We ran DFT-PBEsol on monoclinic Sc6As2PSe3 in C2/m, #12 and found that its calculated E_gap is 0.00 eV.